BaLaAgS3 (space group Cmcm, orthorhombic), -3% [001] uniaxial strain by vdW-DF-C09 => calculated band gap 1.74 eV
TlIrTe2 (space group P-3m1, trigonal) by HSE06 => calculated band gap 0.00 eV
CoAlSi (space group P2_1/m, monoclinic) by MS-B86bl => calculated band gap 0.00 eV
Ba2Al7Sn (space group P-4m2) by HSE06 => calculated band gap 0.00 eV
ZrNbSiC (space group P-6m2), on the lattice of ZrNbAlC by PBEsol+DMFT => calculated band gap 0.00 eV
In2Ga3BP6 (space group Pmm2, orthorhombic), lattice fixed to that of In2Ga3BAs6 by HSE06 => calculated band gap 1.11 eV
Sc2AsSe (space group C2/m) by HSE06 => calculated band gap 0.00 eV
In4AlAs4Sb (space group R3m, rhombohedral), lattice fixed to that of In4AlP4Sb by HSE06 => calculated band gap 0.27 eV
Na2TeBr4I2 (space group C2/m, monoclinic) by HSEsol => calculated band gap 2.48 eV
MoBr6 (space group R-3, rhombohedral), pressure: 2 GPa by HSE06 => calculated band gap 0.57 eV
RbGaGeBr6 (space group P312) by DD-RSH-CAM => calculated band gap 4.12 eV
SrYAgSe3 (space group Cmcm, orthorhombic) by HSE12+SOC => calculated band gap 2.38 eV